{"formula": "amorphous InGaZnO4 of low density (5.53 g/cm³)", "case": "In atom (bonded to 5 O; 3.62 Å from the defect) at an O vacancy holding two H (charge 0; as two H on metals; the missing O was bonded to 2 In and 2 Zn; nearest metals In at 2.0 Å, Zn at 2.2 Å, In at 2.3 Å, Zn at 2.5 Å and Zn at 3.5 Å)", "xc": "r²SCAN", "remark": "such values missed their lab check, which had only other elements; a learned potential made the glass; the sign means little, as η is near 1", "¹¹⁵In NQCC (C_Q) [MHz]": -215, "η_Q": 0.98}